Simulation summary

According to HSE06, Mg₄TiSi₃O₁₂ in P1 has a ΔH_f of -2.94 eV atom⁻¹.

At the r²SCAN+rVV10 level, Eu₂NiO₄ in I4/mmm (remark: the magnetic order is undecided) shows a maximum local moment m_max of 6.20 Bohr magnetons, a saturation magnetization of 1.92 T, a magnitude of the spin polarization at the Fermi level of 100 % and an E(lowest non-FM order) − E(FM) of 2 meV per magnetic atom.

At the r²SCAN level, ThHfN3 in Pbam shows a mass per unit volume of 10.51 g/cm3, an energy relative to competing phases of 89 meV per atom and a cohesive energy (E_coh) of 7.01 eV atom⁻¹.

At the r²SCAN level, LiSn₂Te₃ in Immm (spin-unpolarized) shows a mass per unit volume of 5.91 g/cm3, a cohesive energy (E_coh) of 2.95 eV atom⁻¹ and a density of states at the Fermi level of 0.412 per eV per atom.